Computed values

NiAu2ScO6 (nickel gold scandium oxide) in C2/c; r²SCAN+U; site-resolved magnetic moment (Ni): 1.55 μ_B; site-resolved magnetic moment (Au): -0.08 μ_B
intermetallic FeCo5Ni12 in Cmmm; r2SCAN; NN Co–Co separation: 2.43 angstrom; NN Ni–Ni separation: 2.45 angstrom; Fe–Ni nearest-neighbor distance: 2.47 angstrom
Li5Mn5O12 in C2/m; r²SCAN+U; maximum spin moment within an atomic sphere: 3.30 μ_B
Ni5Si (nickel silicide) in Cmmm; r2SCAN; J_s: 0.35 T; spin polarisation at the Fermi level: -53 %
intermetallic Sr2CaMg5 in I4/mmm; r2SCAN; bare intraband plasma frequency ħω_p: 4.34 eV; smallest eigenvalue of the unscreened plasma frequency tensor: 4.13 eV; lowest volume plasmon energy E_p: 9.62 eV; localised surface plasmon Q factor (−ε_1/ε_2) for 633 nm light: 0.86; fraction of incident sunlight absorbed by an opaque specimen: 29 %; T_vis of a 10 nm film: 36 %
patronite VS4 in C2/c; r2SCAN; avg. spin mag. moment per V (own + induced): 0.61 μ_B
ZnGeN2 in P21/c; r2SCAN; modulus of the germanium nuclear quadrupole coupling e²Qq/h: 27.3 MHz; highest pure quadrupole resonance frequency of germanium: 4.50 MHz
Ni10Ga6B (nickel gallium boride) in P-31m; r2SCAN; ε″ (interband, 3 eV): 9.9; ε″ (interband, 5 eV): 10
MoFeP (molybdenum iron phosphide) in Pnma; r2SCAN; EFG tensor eigenvalue V_zz for Mo: -6.86 ×10²¹ V/m²; asymmetry parameter η of the Mo EFG tensor: 0.21; modulus of the molybdenum nuclear quadrupole coupling e²Qq/h: 3.65 MHz; highest pure quadrupole resonance frequency of molybdenum: 1.08 MHz; EFG tensor eigenvalue V_zz for Fe: 0.98 ×10²¹ V/m²; asymmetry parameter η of the Fe EFG tensor: 0.12
Y6RhTe5 (yttrium rhodium telluride) in C2/m; r²SCAN+rVV10; EFG tensor eigenvalue V_zz for Rh: 5.56 ×10²¹ V/m²; asymmetry parameter η of the Rh EFG tensor: 0.59
TlBiC2O6 in C2/c; r2SCAN; electron effective mass m_n* (density of states): 1.3 m₀; conduction-band effective DOS at 300 K: 3.6e+19 per cm³; energy separation between the two lowest conduction bands: 0.00 eV; hole mass: 1.4 m₀; m_dh*: 2.9 m₀; effective density of states at the valence band edge at 300 K: 1.3e+20 per cm³
LiDyZrS4 (lithium dysprosium zirconium sulfide) in Imma; r2SCAN; 5d orbital population per Dy atom (occupied states): 1.8; 4d orbital population per Zr atom (occupied states): 2.5; 3p orbital population per S atom (occupied states): 4.8; mean energy of the filled sulfur 3p states measured from the valence band edge: -1.90 eV
La2Ag4Zn5 in Fmmm; r2SCAN; CIE 1976 lightness: 81; CIELAB a* (+ red, − green): -2; CIELAB yellow-blue coordinate b*: 5; C* (CIELAB color): 6
intermetallic LaNiPd in Immm; r2SCAN; 4d orbital population per Pd atom (occupied states): 9.3; E_F-referenced center of mass of the occupied Pd 4d partial DOS: -3.33 eV
Sr2ZrTe4 (strontium zirconium telluride) in Pbam; r²SCAN+rVV10; elastic shear modulus: 18.6 GPa; elastic modulus (E): 48.0 GPa; Poisson's coefficient ν: 0.29; density ρ: 5.28 g/cm^3; modulus of hydrostatic compression: 37.8 GPa; universal elastic anisotropy index: 0.54
Fe3RhPd4 in Pmma; r2SCAN; E_f: -0.10 eV/atom